Computed values

Sr2ZrSnO6 in I4/m by PBE => calculated electronic band gap 3.88 eV
zinc-blende CdSe in F-43m, (110) surface, 8.6 Å film by HSE06@PBE => calculated electronic band gap 2.15 eV; vs experiment: bulk CdSe (sphalerite, F-43m): band gap = 1.7 eV (300 K, direct)